Simulation summary

| Formula | System | Functional | Remark | Result |
|---|---|---|---|---|
| bond-breaking step MoO<sub>2</sub>F<sub>2</sub>* → MoO<sub>2</sub>F* + fluorine adatom on molybdenum (110) with a preadsorbed NH density of 10.7 nm⁻² | 1.12 nm² cell | harmonic transition-state theory on r2SCAN+rVV10//rev-vdW-DF2 | the same calculation in rev-vdW-DF2 missed its lab check on clean surfaces' barriers; the barrier may be too high, as the path starts above the reactants' lowest state; the layer rearranges into a higher form than its reference, and a lower one may exist; may be too fast, as any rise to the separated fragments isn't counted | log10 of the reaction probability per collision from the gas (300 °C, if the layer doesn't block it) 0.0 |
| O<sub>2</sub> dissociation (O<sub>2</sub>* → 2 O*) on Rh(211) with 1.7 preadsorbed acac ligands per nm² | 1.78 nm² cell, acac: acetylacetonate | harmonic transition-state theory on RPBE//rev-vdW-DF2 | any barrier to entering the layer is left out | log10 of the reaction probability per collision from the gas (300 °C, if the layer doesn't block it) 0.0 |
| reaction Ni(CH2CHCH2)(Cp)* → Ni(Cp)* + CH2CHCH2* on Ni-terminated δ-Ni2Si(100) (axes b < a < c) precovered with 2.9 N(CH3)2 per nm² | 1.05 nm² cell | harmonic transition-state theory on RPBE//rev-vdW-DF2 | the surface itself rearranges; the layer rearranges into a higher form than its reference, and a lower one may exist; may be too fast, as any rise to the separated fragments isn't counted | log10 of the reaction probability per collision from the gas (300 °C, if the layer doesn't block it) -26.4 |
| reaction Ru(CH2CHCH2)2(cod)* → Ru(CH2CHCH2)2* + cod* on Ru(0001) precovered with 7.5 CO per nm² | 1.59 nm² cell, cod: 1,5-cyclooctadiene | harmonic transition-state theory on RPBE//rev-vdW-DF2 | only an estimate, as no saddle converged; may be too fast, as any rise to the separated fragments isn't counted | log10 of the reaction probability per collision from the gas (300 °C, if the layer doesn't block it) -43.6 |
| the reaction Ir(acac)3* → Ir(acac)2* + acac* on Ir(111) precovered with 3.7 CH3 per nm² | 1.61 nm² cell, acac: acetylacetonate | harmonic transition-state theory on r2SCAN+rVV10//rev-vdW-DF2 | the same calculation in rev-vdW-DF2 missed its lab check on clean surfaces' barriers; any barrier to entering the layer is left out; DFT didn't follow the whole path; may be too fast, as any rise to the separated fragments isn't counted | log10 of the reaction probability per collision from the gas (300 °C, if the layer doesn't block it) -1.9 |
| reaction AlCl3* → AlCl2* + Cl* on Al-terminated γ-TiAl(110) precovered with 8.8 CH3 per nm² | 1.37 nm² cell | harmonic transition-state theory on optB88-vdW//rev-vdW-DF2 | the same calculation in rev-vdW-DF2 missed its lab check on clean surfaces' barriers; the layer has a lower arrangement that the search missed; the surface itself rearranges; counts from the reactant's rearranged layer; the search may have missed a lower arrangement of the layer; may include a further rebuilding of the surface; the layer is metastable; any barrier to entering the layer is left out; no saddle, and the path may rise further; may be too fast, as any rise to the separated fragments isn't counted | log10 of the reaction probability per collision from the gas (300 °C, if the layer doesn't block it) 0.0 |
| loss of one Cl atom from adsorbed Al(C<sub>2</sub>H<sub>5</sub>)<sub>2</sub>Cl to the Al/Rh-terminated RhAl(110) surface, leaving Al(C<sub>2</sub>H<sub>5</sub>)<sub>2</sub>* and Cl* | - | harmonic transition-state theory on RPBE//rev-vdW-DF2 | - | log10 of the reaction probability per collision from the gas (300 °C) -2.1 |
| the reaction Co(Me-amd)2* → Co(Me-amd)* + Me-amd* on Si-terminated CoSi2(111) precovered with 6.1 Co per nm² | 1.49 nm² cell, Me-amd: N,N'-dimethylacetamidinate | harmonic transition-state theory on r2SCAN+rVV10//rev-vdW-DF2 | the same calculation in rev-vdW-DF2 missed its lab check on clean surfaces' barriers; the barrier may be too high, as the path starts above the reactants' lowest state; DFT didn't follow the whole path; may be too fast, as any rise to the separated fragments isn't counted; may be bound too weakly, as this method favours another spin | log10 of the reaction probability per collision from the gas (300 °C) 0.0 |
| the reaction Si3H8* → SiH3SiH2SiH2* + H* on Si-terminated tetragonal MoSi2(112) precovered with 4.0 PF3 per nm² | 1.24 nm² cell | harmonic transition-state theory on r2SCAN+rVV10//rev-vdW-DF2 | the same calculation in rev-vdW-DF2 missed its lab check on clean surfaces' barriers; the layer has a lower arrangement that the search missed; the surface itself rearranges; counts from the reactant's rearranged layer; the top may be too high, as its layer is in a higher form than the reactant's; the search may have missed a lower arrangement of the layer | log10 of the reaction probability per collision from the gas (300 °C, if the layer doesn't block it) -3.5 |
| reaction Ti(N(CH3)2)3(Cp)* → Ti(cyclo[CCHCHCHCH])(N(CH3)2)3* + H* on Si/Ti-terminated C54-TiSi2(131) (axes a < b < c) | - | harmonic transition-state theory on RPBE//rev-vdW-DF2 | the barrier may be too low, as DFT didn't follow the whole path | log10 of the reaction probability per collision from the gas (300 °C) -11.3 |
| the reaction SiH2I2* → SiH2I* + I* on Si-terminated NbSi2(10-12) precovered with 3.9 N(CH3)2 per nm² | 1.53 nm² cell | harmonic transition-state theory on optB88-vdW//rev-vdW-DF2 | the same calculation in rev-vdW-DF2 missed its lab check on clean surfaces' barriers; the layer rearranges into a higher form than its reference, and a lower one may exist; any barrier to entering the layer is left out; only an estimate, as no saddle converged | log10 of the reaction probability per collision from the gas (300 °C, if the layer doesn't block it) -7.8 |
| reaction Cu(P(CH3)3)(Cp)* → Cu(P(CH3)3)* + (Cp)* on Al-terminated θ-CuAl2(001) precovered with 6.6 CH3 per nm² | 1.83 nm² cell | harmonic transition-state theory on optB88-vdW//rev-vdW-DF2 | the same calculation in rev-vdW-DF2 missed its lab check on clean surfaces' barriers; the saddle has no imaginary mode on a rigid slab; the surface itself rearranges; the layer rearranges into a higher form than its reference, and a lower one may exist; may be too fast, as any rise to the separated fragments isn't counted | log10 of the reaction probability per collision from the gas (300 °C, if the layer doesn't block it) -4.9 |
| the reaction Ni(CH2CHCH2)(Cp)* → Ni(Cp)* + CH2CHCH2* on Ni/Si-terminated NiSi(111) precovered with 4.3 I per nm² | 1.16 nm² cell | harmonic transition-state theory on optB88-vdW//rev-vdW-DF2 | the same calculation in rev-vdW-DF2 missed its lab check on clean surfaces' barriers; the layer rearranges into a higher form than its reference, and a lower one may exist; any barrier to entering the layer is left out; may be too fast, as any rise to the separated fragments isn't counted | log10 of the reaction probability per collision from the gas (300 °C, if the layer doesn't block it) -6.5 |
| reaction Ru(C6H6)(chd)* → Ru(chd)* + C6H6* on Al-terminated RuAl(100) precovered with 1.9 CH3CH(CH2)CH3 per nm² | 1.61 nm² cell, chd: 1,3-cyclohexadiene | harmonic transition-state theory on RPBE//rev-vdW-DF2 | only an estimate, as no saddle converged; may be too fast, as any rise to the separated fragments isn't counted | log10 of the reaction probability per collision from the gas (300 °C, if the layer doesn't block it) -24.2 |
| elementary step Si<sub>2</sub>Cl<sub>6</sub>* → SiCl<sub>2</sub>SiCl<sub>3</sub>* + Cl* on CoSi(100) (Co/Si termination, CO precoverage 3.4 nm⁻²) | 1.17 nm² cell | harmonic transition-state theory on optB88-vdW//rev-vdW-DF2 | the same calculation in rev-vdW-DF2 missed its lab check on clean surfaces' barriers; any barrier to entering the layer is left out; may be too fast, as any rise to the separated fragments isn't counted | log10 of the reaction probability per collision from the gas (300 °C, if the layer doesn't block it) 0.0 |
| reaction HCl* → Cl* + H* on Ru/Si-terminated CsCl-type RuSi(110) precovered with 3.1 Cl per nm² | 0.97 nm² cell | harmonic transition-state theory on RPBE//rev-vdW-DF2 | any barrier to entering the layer is left out | log10 of the reaction probability per collision from the gas (300 °C, if the layer doesn't block it) -4.8 |